Calculated properties

BiCdO2Cl in P21/m
functional: r2SCAN+rVV10
highest hole effective mass in any crystal direction: 7.52 m_e
energy separation between the highest and second-highest valence bands at the VBM k-point: 0.69 eV
minimum energy separation to the next conduction band for states near the CBM: 0.89 eV
smallest energy separation to the next band among states near the valence band maximum: 0.33 eV

silver selenate (Ag2SeO4) in Fddd
functional: r2SCAN+D4
ρ: 5.87 g/cm³
signed distance to the hull of all other phases (positive above): -53 meV per atom